Compound & Symmetry & Method & Remark & Enthalpy of mixing ΔH$_{mix}$ from the Cmmm end members CrRu$_{3}$Al$_{2}$ and MoRu$_{3}$Al$_{2}$ [meV per atom] \\
\hline
CrMoRu6Al4 & Amm2 & WC & doubtful: it includes the strain energy of another functional's geometry & -5.252 \\